Computed values

compound, space group, theory, result
low-temperature phase manganese bismuth, -, DFT (r2SCAN), mean Bader basin volume (Mn) 15.2 Å³; mean Bader basin volume (Bi) 33.5 Å³
TaNi3Zn2, P4/mmm, DFT (r2SCAN), unscreened plasma energy of free electrons 5.28 eV; least unscreened plasma energy over polarisations 5.02 eV; lowest plasmon 14.55 eV; plasmonic quality −ε1/ε2 at 633 nm 0.47; sunlight absorbed by an opaque piece 37 %; daylight through a 10 nm film 30 %
La2NiIn, No. 123, DFT (r2SCAN), unscreened plasma energy of free electrons 4.49 eV; least unscreened plasma energy over polarisations 4.33 eV; lowest plasmon 11.48 eV; plasmonic quality −ε1/ε2 at 633 nm 0.11; sunlight absorbed by an opaque piece 40 %; daylight through a 10 nm film 22 %
K3Ta2AsS11, No. 9, DFT (r2SCAN), "electrons per atom (filled shells, S 3p) 4.5; band centre from the valence band top (filled shells, S 3p) -2.54 eV"